| Formula | Symmetry | Case | Functional | Remark | Total magnetization of the cell [Bohr magnetons] | max. atomic spin moment ms [Bohr magnetons] |
|---|---|---|---|---|---|---|
| CsGaBr4 | Pnma | neutral Cs vacancy, 24-atom cell | BEEF-vdW | doubtful | 0.434 | 0.120 |